Simulation summary

crystal & space group & case & theory & remark & average lateral strain [%] \\
\hline
Mg2Ni3P & R-3m & uniaxial [0001] strain of +1.5% & PBE & - & -0.378 \\
Sr2TiSnO6 & I4/m & uniaxial [001] strain of +1.6% & PBEsol & - & -0.473 \\
SrAgAs & P6_3/mmc & uniaxial [1-100] strain of +2.4% & LDA & - & -0.705 \\
InBN2 & P-4m2 & +0.5% uniaxial strain along [110] & PBE & - & -0.154 \\
Eu2STe & P4/mmm & +1% uniaxial strain along [001] & PBE & - & -0.080 \\
BaSrHf2O6 & P4/mmm & uniaxial [110] strain of +1% & PBE & doubtful: the cells may differ in a second way, such as a distortion that only some of them made, so their differences needn't come from the stated change & -0.340 \\
ScHf3Al12 & P4mm & uniaxial [001] strain of -1% & PBE & - & 0.183 \\
LaPt2Si & R-3m & uniaxial [11-20] strain of -1% & PBEsol & - & 0.374 \\
MgZn4S4Se & R3m & -0.75% uniaxial strain along [1-100] & LDA & - & 0.234 \\
Li2TaNbO6 & R-3 & uniaxial [0001] strain of +2.4% & LDA & - & -0.762 \\
tin monocarbide & P6_3mc & uniaxial [1-100] strain of -1.6% & PBEsol & - & 0.354 \\
Al6SiGe & P-6m2 & uniaxial [1-100] strain of +3% & PBE & - & -1.179 \\
La2YLuO6 & P3m1 & +0.5% uniaxial strain along [11-20] & PBE & - & -0.229 \\
rhombohedral Sb & R-3m & -1.5% uniaxial strain along [1-100] & PBE & - & 0.528 \\
TiSiC2 & P3m1 & uniaxial [1-100] strain of -1.6% & PBE & - & 0.402 \\
MnFePtNi9 & Amm2 & uniaxial [100] strain of +4.5% & PBEsol & doubtful & -1.517 \\
Mo2SeTe3 & P3m1 & uniaxial [11-20] strain of +1% & rev-vdW-DF2 & - & -0.209 \\
InS & I4/mcm & -0.75% uniaxial strain along [001] & PBE & - & 0.184 \\
α-trigermanium tetranitride & - & uniaxial [0001] strain of +1% & PBE & - & -0.229 \\
W2MoReS8 & P3m1 & +1.2% uniaxial strain along [11-20] & PBE+D3(BJ) & - & -0.202 \\
LaYAl2O6 & R32 & uniaxial [0001] strain of +2% & r2SCAN & - & -0.343 \\
Mn3Fe3Ni4 & P4/mmm & uniaxial [110] strain of +3.6% & PBEsol & doubtful & -1.188 \\
Al2O3 & R3m & +0.8% uniaxial strain along [0001] & PBE & - & -0.123 \\
VSnS4 & P-3m1 & uniaxial [1-100] strain of +0.5% & PBE+D3(BJ) & - & -0.155 \\